First-principles data

When elpasolite Cs2NaGdBr6 is calculated with r2SCAN+rVV10, the formation energy is -2.09 eV per atom.
When tetragonal Li2Zn3O4 in No. 115 is calculated with r²SCAN, the formation energy is -1.74 eV per atom.
We ran an optimally tuned hybrid (PBE-based) on defect chalcopyrite CdGa2S4 in I-4 and found that its optimally tuned short-range exact-exchange fraction is 29.0 % and its spread of the Wannier function used for tuning is 2.61 Å².
We ran GW (G0W0 from r2SCAN) on rhombohedral LiZrNF2 in No. 160 (start: r²SCAN) and found that its calculated bandgap is 5.48 eV.
We ran r2SCAN+rVV10 on trigonal RbY2AsS2 in No. 164 and found that its D_calc is 4.24 g/cc, its energy relative to competing phases is 7 meV/atom and its atomisation energy per atom is 5.18 eV per atom.
When monoclinic Mn2CoRhP2 in No. 11 is calculated with GGA-PBE, the mean atomic volume is 12.3 Å³/atom.
When LiCoP3O9 in P212121 is calculated with r2SCAN+U, the calculated smallest direct gap is 3.76 eV.
We ran HSE06+D3 on hexagonal CuBr in No. 194 and found that its magnetic moment per atom is 0.00 μB/atom.